First-principles data

formula & space group & case & functional & remark & result \\
\hline
Na1 Te2 Y1 & R$\bar{3}$m & - & hybrid DFT (HSE06) & - & computed least direct gap 2.97 eV \\
KLaF4 & P4/mmm & - & DFT (r2SCAN) & - & density 4.11 g/cm³; energy above competing phases 19 meV/atom; cohesive energy 5.39 eV/atom \\
Bi2 Mg1 O6 Ti1 & R3 & - & DFT (r2SCAN) & - & shear modulus 44 GPa; Young's modulus 115 GPa \\
Ga2 Lu1 Ni1 & Cmcm & - & DFT (r2SCAN) & - & net moment 0.00 μB/atom \\
Ba4 Cu1 O12 Ta3 & Cm & - & DFT (r2SCAN) & - & density 7.78 g/cm³; cohesive energy 6.54 eV/atom \\
Mo1 Sn3 Ti4 & P$\bar{3}$1m & - & DFT (r2SCAN) & - & density 7.14 g/cm³; energy above competing phases 69 meV/atom; cohesive energy 4.57 eV/atom; states at Fermi level 0.56 per eV per atom \\
Bi1 Cl6 Tl1 & C2 & - & DD-RSH-CAM with spin-orbit coupling & - & computed band gap 3.98 eV \\
Al2 S2 Te1 & I4$_1$md & substitutional P on the S site (PS) & the study of a defect (r2SCAN+rVV10, against HSE06's band edges) & - & defect's formation energy in mid-gap, under the growth that favours it 0.65 eV \\
Au1 F6 Li1 & R$\bar{3}$ & - & DD-r2SCANH with spin-orbit coupling & - & computed band gap 6.64 eV \\
Si: the Si(001) surface with 1 C, 2 Ge and 1 H added, structure 0e6726 & - & - & our DFT code (PBEsol) & - & energy from the start -1.79 eV \\
Ni2 Pb1 Y2 & Cmmm & (111) facet, without spin polarization & r2SCAN+rVV10 & - & work function 3.74 eV \\
hexagonal PtPb & - & (10$\bar{1}$0) facet & RPBE & - & barrier to splitting gaseous H2S in RPBE 0.28 eV; transition-state energy for splitting H2S in RPBE 0.28 eV; energy of H2S's fragments side by side in RPBE -1.00 eV \\
L12 TiIr3 & Pm-3m & (111) surface & DFT (r2SCAN) & - & work function 5.01 eV \\
Co1 Ni1 Sc1 & R3m & - & DFT (r2SCAN) & - & energy of formation -0.37 eV/atom \\
Ruddlesden–Popper K$_2$La$_2$Ti$_3$O$_{10}$ & - & - & DFT (r2SCAN) & - & energy of formation -3.32 eV/atom \\
Ca1 Li1 O4 P1 & I$\bar{4}$ & - & r2SCAN+rVV10 & - & density 3.00 g/cm³; energy above competing phases 41 meV/atom; cohesive energy 5.61 eV/atom \\
Cu1 Na1 Se1 & P4/nmm & neutral Se monovacancy (VSe), Se-rich conditions & DFT (r2SCAN) & - & defect formation energy 3.00 eV \\
Co2 Ni2 Sb1 Sm1 & Cmmm & - & DFT (r2SCAN) & - & volume 16.0 Å³/atom \\
MgSn2O5 & Cmcm & (110) surface & band alignment in G0W0 (on r2SCAN's bands) & - & ionisation energy by G0W0 8.55 eV; electron affinity by G0W0 at the most stable face 4.11 eV \\
lead in copper at −0.5 GPa and 300 °C & - & - & PBEsol barriers and modes in the five-frequency model & positive pressure is hydrostatic tension & log10 of the solute's D in cm²/s -16.77 \\
sodium-doped Cu$_2$O with a dopant concentration of 10^17.1 cm⁻³, grown at 1100 °C and anion share 0.62 & - & - & VASP (PBEsol with hybrid band edges) & - & acceptor level 0.145 eV; log10 of the compensating charge per cm³ 19.7 \\
F4 Li1 Rh1 & P2$_1$/c & - & DFT (r2SCAN) & - & energy of formation -2.27 eV/atom \\
Ca1 Cu3 Si3 Y2 & Amm2 & - & DFT (r2SCAN) & - & density 4.76 g/cm³; energy above competing phases 64 meV/atom; cohesive energy 4.59 eV/atom; states at Fermi level 0.47 per eV per atom \\
rock salt MgSe & Fm$\bar{3}$m & - & DFT (r2SCAN) & - & net moment 0.00 μB/atom \\